Calculated properties

According to r2SCAN meta-GGA, Ga$_9$As$_8$N in No. 1 has a lowest formation energy of an A$_B$ + B$_A$ antisite defect pair of 2.13 eV.

According to r2SCAN meta-GGA, UCoNi in No. 74 has a lowest formation energy of an A$_B$ + B$_A$ antisite defect pair of 0.02 eV.

At the r2SCAN+rVV10 level, CuInSnSe$_4$ in No. 82 shows a lowest formation energy of an A$_B$ + B$_A$ antisite defect pair of 0.24 eV.

According to r2SCAN meta-GGA, FeZn6 in C2/m (elements: metals) has a lowest formation energy of an A$_B$ + B$_A$ antisite defect pair of -0.45 eV.

At the r2SCAN meta-GGA level, LaAl$_2$ in No. 191 (remark: another defect is cheaper) shows a lowest formation energy of an A$_B$ + B$_A$ antisite defect pair of 3.48 eV.

At the r2SCAN meta-GGA level, AgMg$_2$InS$_4$ in No. 8 shows a lowest formation energy of an A$_B$ + B$_A$ antisite defect pair of 0.08 eV.

According to r2SCAN meta-GGA, KZn4P3 in R-3m has a lowest formation energy of an A$_B$ + B$_A$ antisite defect pair of 1.78 eV.

At the r2SCAN meta-GGA level, ScCoAl in No. 38 shows a lowest formation energy of an A$_B$ + B$_A$ antisite defect pair of -0.09 eV.

At the r2SCAN meta-GGA level, MnGe$_2$ in No. 140 shows a lowest formation energy of an A$_B$ + B$_A$ antisite defect pair of 1.00 eV.

According to r2SCAN meta-GGA, KAgS in Pnma (remark: another defect is cheaper) has a lowest formation energy of an A$_B$ + B$_A$ antisite defect pair of 1.29 eV.

At the r2SCAN meta-GGA level, YAl in No. 221 (elements: metals) shows a lowest formation energy of an A$_B$ + B$_A$ antisite defect pair of 1.80 eV.

According to r2SCAN meta-GGA, CuHg$_2$InS$_4$ in No. 31 has a lowest formation energy of an A$_B$ + B$_A$ antisite defect pair of 0.18 eV.